DFT results

| formula | space group | theory | calculated least direct gap [eV] |
|---|---|---|---|
| 1T-ZrS2 | P-3m1 | HSE06 | 2.39 |